CuSc2Mg2 in I4/mmm | PBEsol+SOC | density of states N(E) averaged over approximately EF ± 0.2 eV: 0.850 states/eV per atom
Al3InSb2As2 in R3m, (0001)-plane biaxial strain: -0.75% | DFT-r2SCAN | E(ε) − E(0): 1.266 meV atom⁻¹ | direction-averaged in-plane stress σip (positive for tension): -0.982 GPa
ZrP2O6H2 in P-3m1 | r2SCAN+D3(BJ) | conduction-band effective mass: 1.05 m₀
TiSb4 in Ibam, fixed TiBi4 cell | r2SCAN+D3(BJ) | density of states N(E) averaged over approximately EF ± 0.4 eV: 0.590 states/eV per atom
GaRuO4 in P2_1/c | DFT-r2SCAN | length of lattice vector a: 5.479 Å | unit cell dimension b: 4.534 Å | lattice constant c: 5.483 Å | mass per unit volume: 6.237 g/cm³ | average nearest-neighbour interatomic distance: 1.941 Å | cell angle beta (conventional cell): 113.4 degrees
BaCuTe2 in P4/nmm, -0.5% biaxial strain in the (001) plane | PET-MAD-S 1.6 (machine-learned potential) | V/N: 30.6 Å3/atom
C12H9NOS2 in P2_1/c, P = 2 GPa | rVV10 (remark: doubtful: the cell isn't fully relaxed) | orientationally averaged effective hole mass (harmonic average): 1.475 m₀
Co2Mn13 in C2/m, P = 5 GPa | DFT-PBEsol (remark: doubtful) | first-shell Co bond distance (max.): 2.438 Å | change in cell volume: -2.279 %
TiWNb2O8 in Cmmm | DFT-HSE06 | formation energy per atom: -2.52 eV per atom
C2H4S2 in Pna21 | HSE06+D3 | V/N: 14.5 Å3/atom
Ga3Co4Mn in Pmmm | DFT-PBEsol | net magnetic moment μ: 0.55 Bohr magnetons per atom
Ag2GeSiTe4 in Fmm2 | DFT-HSE06 | formation energy per atom: -0.09 eV per atom